DFT results

Compound	System	Method	Remark	Log10 of the rate constant of crossing the barrier in s⁻¹ (from the adsorbed state, 25 °C)	Log10 of the rate constant of crossing the barrier in s⁻¹ (from the adsorbed state, 250 °C)	Log10 of the rate constant of crossing the barrier in s⁻¹ (from the adsorbed state, 600 °C)
non-crystalline SiO2 bearing 4.1 fluorine atoms per nm²	etch step (*O)SiF3 + HF(g) + H2O(g) → *OH + H2O(g) + SiF4(g) (HF breaking the last Si-O back bond, with H2O as the proton's relay; once the site has reacted with 1 HF), at the Si that starts bonded to F at 1.56, F at 1.57, F at 1.57 and O at 1.61 Å, whose 1.61 Å bond breaks, 1.45 nm² cell	transition-state theory on r²SCAN+rVV10	this method missed its lab check on barriers; one patch of a glass that a learned potential made; one site of one small amorphous model; the products lie above the transition state; the saddle may be that of another motion; the surface is metastable, as it has a lower form	2.2	6.1	8.1